* W (Im-3m), randomly placed Ag atoms on W sites, 12.0 per 100 lattice sites: DFT (PBEsol) typical dNN(Ag–Ag) 2.92 angstrom, typical separation of Ag from its nearest W neighbour 2.75 angstrom, typical dNN(W–W) 2.67 angstrom